{"compound": "rhombohedral BaTiO3", "space_group": "R3m", "system": "interstitial Ru", "method": "DFT (r2SCAN)", "distance from the Ru atom to its nearest neighbour, O (charge +6) [Å]": 1.74, "distance from the Ru atom to its nearest neighbour, O (charge +5) [Å]": 1.78, "distance from the Ru atom to its nearest neighbour, O (charge +3) [Å]": 1.94, "distance from the Ru atom to its nearest neighbour, O (charge +2) [Å]": 2.03, "distance from the Ru atom to its nearest neighbour, O (charge +1) [Å]": 2.07, "distance from the Ru atom to its nearest neighbour, O (charge 0) [Å]": 2.07}